Computed values

1. wurtzite InAs, (0001) plane strained biaxially by -3%: r²SCAN energy relative to the unstrained cell 21.28 meV/atom, mean in-plane stress, positive in tension -4.142 GPa
2. Zn<sub>2</sub>Y<sub>6</sub>Ga<sub>3</sub>Si [I4mm]: GGA-PBEsol elastic constant C33 103.2 GPa, elastic constant C44 54.30 GPa, Poisson's ratio (Hill average) 0.280, longitudinal speed of sound in a polycrystal 4.593 km/s, transverse speed of sound in a polycrystal 2.537 km/s, elastic Debye temperature 302.1 K
3. hcp Mg, -1.2% strain applied along the [11-20] axis: GGA-PBEsol electron-phonon coupling constant λ 0.239, electrons' mean free path at 300 K 26.26 nm; vs measured: unstrained Mg (P63/mmc): electron–phonon coupling constant = 0.35 (empirical, from tunnelling, Tc and specific heat)
4. HfCoNiSi<sub>2</sub> [I-4m2]: GGA-PBEsol volume 13.1 Å³ per atom
5. TiTaNb<sub>6</sub> [Amm2]: GGA-PBEsol lowest optical phonon at the zone centre (negative if imaginary) 102.6 cm⁻¹, electron-phonon coupling constant λ 1.379, electrons' mean free path at 300 K 1.707 nm
6. Mg2CdZn3Se6 [P3m1]: r2SCAN+D4 (remark: doubtful: it includes the strain energy of another functional's geometry) formation energy -1.01 eV per atom
7. AgF [P63/mmc]: HSE (remark: doubtful: it relaxed to a cell whose proportions differ from the given one's by over 8%) calculated band gap 1.59 eV; vs measured: AgF (Fm-3m): band gap = 2.8 eV
8. YPtAu<sub>2</sub> [P4/mmm]: LAK formation energy -0.69 eV per atom